First-principles data

According to r2SCAN+rVV10, Tm2GeTe (R-3m) (remark: 4f moments left out) has a net magnetic moment μ of 0.00 Bohr magnetons per atom.